DFT results

compound; space group; case; theory; result
Y₄GaAsS₂; P2/m, monoclinic; point defect Ga(S)× (site 1 of 2), calculated in a cell of 32 atoms; HSE06; N(E) within ~0.4 eV of E_F 0.316 states/eV per atom
Sc₆As₂Te₃Se; P1̄, triclinic; point defect P(Te) (site 1 of 2), 1-in-9 replacement; LDA; N(E) within ~0.4 eV of E_F 0.506 states/eV per atom
YZnGe; P6₃/mmc, hexagonal; -; r2SCAN+D3(BJ)-ATM; N(E) within ~0.4 eV of E_F 0.209 states/eV per atom
VIr₆Rh; P4/mmm, tetragonal; point defect Fe(Ir) (next to 8 Ir and 4 Rh), 1-in-24 replacement; r2SCAN; "N(E) within ~0.4 eV of E_F 0.863 states/eV per atom; spin polarisation near the Fermi level -1.15 %; total magnetic moment per cell 4.27 μB; maximum local spin moment 3.263 μB"
RhPd₂In₄; I4/mmm, tetragonal; point defect Vac(Pd)×, calculated in a cell of 28 atoms; LDA; N(E) within ~0.4 eV of E_F 0.516 states/eV per atom
Ti3Mo2Ni; P4/mmm; Zr substituting for Ti (14-fold site), 16.7% Zr; HSE06; N(E) within ~0.4 eV of E_F 0.827 states/eV per atom
Zr₂BTe; P6₃/mmc, hexagonal; point defect Vac(Zr)×, calculated in a cell of 32 atoms; r2SCAN; N(E) within ~0.4 eV of E_F 0.453 states/eV per atom
ordered Zr₀.₂₅Ti₀.₇₅V₂; P3m1, trigonal; point defect Hf(V) (site 1 of 4), 1-in-24 replacement; AM05; N(E) within ~0.4 eV of E_F 1.764 states/eV per atom